1. HgLi2I4 [Pmm2]: r2SCAN with spin-orbit coupling linear coefficient of the valence edge's spin splitting in r2SCAN 0.17 eV Å, valley splitting of the valence edge in r2SCAN 0.000 meV
2. CuZnTeI [R3m]: r2SCAN with spin-orbit coupling linear coefficient of the valence edge's spin splitting in r2SCAN 0.05 eV Å, valley splitting of the valence edge in r2SCAN 0.000 meV